compound; symmetry; functional; remark; energy of mixing from PtNi2Si3 and RuNi2Si3 in the P-4m2 structure [meV/atom]
RuPtNi4Si6 (ruthenium platinum nickel silicide); I-42m; PBEsol; doubtful: the cell and its end members may not have kept one structure; -2.466